Simulation summary

When La6Ge2AsSe3 [C2/m] is calculated with r2SCAN+rVV10, the N(EF) is 0.21 per eV per atom.
We ran r2SCAN meta-GGA on FeRh6Al [C2/m] and found that its N(EF) is 0.77 per eV per atom.
We ran r2SCAN meta-GGA on Sc3CuC2 [P6_3/mmc] and found that its N(EF) is 0.056 per eV per atom.
We ran r2SCAN meta-GGA on Y5Mg [Cm] and found that its N(EF) is 1.01 per eV per atom.
We ran r2SCAN meta-GGA on AcPdPt2Ga2 [P-3m1] and found that its N(EF) is 0.35 per eV per atom.
We ran r2SCAN meta-GGA on Ti5NbC4 [C2/m] and found that its N(EF) is 0.58 per eV per atom.
We ran r2SCAN meta-GGA on Y8C3NS4 [R-3m] and found that its N(EF) is 0.14 per eV per atom.
When CaNi2Si [P6_3/mmc] is calculated with r2SCAN meta-GGA, the N(EF) is 0.54 per eV per atom.